DFT results

We ran MACE-MPA-0 (machine-learned potential) on TaNbCr4 [F-43m, #216] and found that its bulk elastic modulus is 210 GPa.

When TaNb3Au6 [Amm2, #38] is calculated with DFT (PBEsol), the bulk elastic modulus is 195 GPa.

When LaPtCu4 [F-43m] is calculated with DFT (PBEsol), the bulk elastic modulus is 135 GPa.

When Y3Sc2GaN6 [P4/mmm, #123] is calculated with HSE12, the bulk elastic modulus is 190 GPa.

When WPtNi2 [I-4m2, #119] is calculated with DFT (PBEsol), the bulk elastic modulus is 292 GPa.

When TiNiPt3 [Cm, #8] is calculated with SevenNet-l3i5 (machine-learned potential), the bulk elastic modulus is 219 GPa.

When Pd2Si3 [P63/mmc] is calculated with AM05, the bulk elastic modulus is 156 GPa.

We ran DFT (PBEsol) on Zr2Pd4HgAu [Cmmm, #65] and found that its bulk elastic modulus is 178 GPa.

When Pt4Si5Ge3 [P-43m, #215] is calculated with SevenNet-l3i5 (machine-learned potential), the bulk elastic modulus is 145 GPa.

We ran DFT (r2SCAN) on OsRuSe4 [P2_1/c, #14] and found that its bulk elastic modulus is 161 GPa.

We ran DFT (PBEsol) on TiIrRhPb [I-4m2] and found that its bulk elastic modulus is 206 GPa.

We ran SevenNet-0 (machine-learned potential) on LaCuPt2Zn2 [Cccm, #66] and found that its bulk elastic modulus is 130 GPa.